Y atom inserted into amorphous MoN, relaxed from the largest voids, mean over sites
functional: r2SCAN
remark: a learned potential made the glass
atoms-in-molecules (AIM) charge on Y in its relaxed site: 1.93 e
atomic volume of Y at its relaxed site from Bader analysis: 12.2 Å^3
Y magnetic moment at the energy minimum: 0 μB
first-neighbour distance of the Y atom at its local energy minimum: 2.25 Å

Y atom inserted into amorphous Ta<sub>2</sub>O<sub>5</sub>, charge +3, mean over cells
functional: r2SCAN
remark: a learned potential made the glass
Bader charge of Y at the migration saddle point: 2.25 e
total magnetisation at the diffusion saddle point: 0.0 μB
nearest-neighbour distance of Y at the migration saddle point: 2.12 Å
E<sub>strain</sub>(TS) of the amorphous host, migration: 4.81 eV